Calculated properties

Compound; Space group; Case; Method; Result; experimental value
Ca3BAsO3; P63/mmc; -; MACE-MPA-0 (machine-learned potential); C44 28.96 GPa; -
Cu3CS; Pmmm; -; DFT (LDA); formation energy per atom 0.53 eV/atom; -
TiZrSiGe; Pm; -; MS2; density of states N(E) averaged over approximately EF ± 0.2 eV 0.498 states/eV per atom; -
Ag2PbO2; C2/c; +3% biaxial strain in the (001) plane; PBE0@PBE; computed minimum direct band gap 3.578 eV; -
Na2ScCoF7; C2/m; -; PBE+U; largest atomic spin magnetic moment 2.790 Bohr magnetons; -
Ga₅InAs₂Sb₄; P3m1; -; DFT (r2SCAN); cell volume per atom 27.8 Å³/atom; -
ordered Hg₀.₅Zn₀.₅S; P2; -; DFT (PBEsol); computed minimum direct band gap 0.546 eV; -
ordered Si₀.₅Sn₀.₅; Imm2; biaxially strained by -1.2% in the (001) plane; GFN1-xTB (tight binding); cell volume per atom 26.8 Å³/atom; -
NiAg₂NaF₆; P1; -; PBE+U; largest atomic spin magnetic moment 1.840 Bohr magnetons; -
alpha-CsCl; Pm3̄m; biaxially strained by +1.5% in the (111) plane; DFT (PBE); static εr 11.1; unstrained CsCl (Pm-3m): static permittivity 7.2 (infrared reflectivity oscillator fit)
ordered Zr₀.₂₅Ti₀.₇₅N; Cmmm; (001)-plane biaxial strain: +1.6%, cell clamped out of plane; PET-MAD-S 1.6 (machine-learned potential); "strain-induced change in total energy 9.058 meV atom⁻¹; direction-averaged in-plane stress σip (positive for tension) 8.645 GPa"; -
Al₂Ga₂P₃As; Cm; -; GFN1-xTB (tight binding); cell volume per atom 22.0 Å³/atom; -